DFT results

| Compound | Symmetry | Case | Functional | Remark | Drop in κ_lat at room temperature [%] | Additional thermal resistivity at room temperature [m K/kW] |
|---|---|---|---|---|---|---|
| cubic boron nitride | - | point defect Fe_i, charge +2, defect conc. 1E20 cm-3, w/o free-carrier scattering | PBEsol (partly with r2SCAN force constants) + T-matrix and Boltzmann transport | the same calculation in r2SCAN missed its lab check on dopants that give free carriers; the defect's scattering is probably a little low; from a small supercell, whose images affect the defect strongly; rough, as an atom is too loosely held to be harmonic | 81 | 4.9 |
| zinc-blende silicon carbide | - | point defect Br_C, charge +3, defect conc. 1E20 cm-3, w/o free-carrier scattering | PBEsol (partly with r2SCAN force constants) + T-matrix and Boltzmann transport | the same calculation in r2SCAN missed its lab check on dopants that give free carriers; the defect's scattering is probably a little low; may not be converged in the phonon mesh; from a small supercell, whose images affect the defect strongly | 62 | 3.4 |
| gallium antimonide (GaSb) | - | point defect P_Ga, charge q = 0, n_def = 1×10²⁰ cm⁻³ | PBEsol (partly with r2SCAN force constants) + T-matrix and Boltzmann transport | the same calculation in r2SCAN missed its lab check; rough, as its electronic state depends on the k-points; the host's gap nearly or wholly closes in this functional; the force constants are rough | 63 | 57 |
| alpha-alumina | - | point defect Zn_Al, charge state -1, free-carrier scattering neglected, defect concentration 1 × 10²⁰ cm⁻³, directionally averaged | PBEsol (partly with r2SCAN force constants) + T-matrix and Boltzmann transport | the same calculation in r2SCAN missed its lab check on dopants that give free carriers; the defect's scattering is probably a little low | 20 | 6.7 |
| diamond (carbon) | - | point defect Si_C, charge q = 0, n_def = 1×10²⁰ cm⁻³ | PBEsol (partly with r2SCAN force constants) + T-matrix and Boltzmann transport | the same calculation in r2SCAN missed its lab check | 60 | 0.65 |
| diamond-cubic Ge | Fd-3m | Zn on Ge's site, charge -2, no free-carrier scattering, 1e20 defects/cm³ | r2SCAN + T-matrix and Boltzmann transport | this method missed its lab check on dopants that give free carriers | 23 | 4.9 |
| indium gallium zinc oxide (ZnInGaO4) | No. 160 | point defect Cr_Ga, ordered structure, charge state +1, 2 unpaired electrons, phonon-carrier scattering neglected, defect concentration 1×10²⁰ cm⁻³, directionally averaged | PBEsol (partly with r2SCAN force constants) + T-matrix and Boltzmann transport | the same calculation in r2SCAN missed its lab check on dopants that give free carriers; the defect's scattering is probably a little low; leaves out scattering by the defect's spin or reorientation; the real, disordered material conducts heat much less well; probably a little high, from the phonon mesh | 3.8 | 1.7 |
| silicon (Si) | - | point defect As_i, charge +1, defect conc. 1E20 cm-3, w/o free-carrier scattering | r2SCAN + T-matrix and Boltzmann transport | this method missed its lab check on dopants that give free carriers | 65 | 11 |
| aluminum nitride (AlN) | - | point defect Ni_i, charge state +2, 2 unpaired electrons, free-carrier scattering neglected, defect concentration 1 × 10²⁰ cm⁻³, directionally averaged | HSE06 (partly with r2SCAN force constants) + T-matrix and Boltzmann transport | the same calculation in r2SCAN missed its lab check on dopants that give free carriers; the defect's scattering is probably a little low; leaves out scattering by the defect's spin or reorientation | 55 | 3.6 |
| zinc-blende aluminum phosphide | No. 216 | point defect S_P, charge +1, defect conc. 1E20 cm-3, w/o free-carrier scattering | HSE06 (partly with r2SCAN force constants) + T-matrix and Boltzmann transport | the same calculation in r2SCAN missed its lab check on dopants that give free carriers; the defect's scattering is probably a little low | 7.4 | 0.76 |
| gallium arsenide (GaAs) | - | point defect Sr_Ga, q = -1, Sr relaxed off-site, no electron–phonon scattering, defect density 1e20 cm⁻³ | HSE06 (partly with r2SCAN force constants) + T-matrix and Boltzmann transport | the same calculation in r2SCAN missed its lab check on dopants that give free carriers; the defect's scattering is probably a little low; from a small supercell, whose images affect the defect strongly | 61 | 34 |
| gallium phosphide (GaP) | - | point defect Si_Ga, charge +1, defect conc. 1E20 cm-3, w/o free-carrier scattering | HSE06 (partly with r2SCAN force constants) + T-matrix and Boltzmann transport | the same calculation in r2SCAN missed its lab check on dopants that give free carriers; the defect's scattering is probably a little low | 32 | 4.1 |
| c-indium oxide | - | point defect Fe_i, defect charge +2, spin moment 4 μB, concentration 1·10²⁰ cm⁻³, neglecting scattering by free electrons and holes | HSE06 (partly with r2SCAN force constants) + T-matrix and Boltzmann transport | the same calculation in r2SCAN missed its lab check on dopants that give free carriers; the defect's scattering is probably a little low; leaves out scattering by the defect's spin or reorientation; may not be converged in the phonon mesh; rough, as an atom is too loosely held to be harmonic; rough, as it relaxed to another structure than r2SCAN's; that move may be an artifact of one k-point | 45 | 64 |
| indium phosphide (InP) | - | point defect As_P, charge q = 0, n_def = 1×10²⁰ cm⁻³ | PBEsol (partly with r2SCAN force constants) + T-matrix and Boltzmann transport | the same calculation in r2SCAN missed its lab check | 33 | 9.5 |
| aluminum arsenide (AlAs) | - | point defect S_As, charge +1, defect conc. 1E20 cm-3, w/o free-carrier scattering | r2SCAN + T-matrix and Boltzmann transport | this method missed its lab check on dopants that give free carriers; the defect's scattering is probably a little low | 39 | 6.3 |
| MgO | Fm-3m | Cd on Mg's site, neutral, 1e20 defects/cm³ | HSE06 (partly with r2SCAN force constants) + T-matrix and Boltzmann transport | the same calculation in r2SCAN missed its lab check | 24 | 5.8 |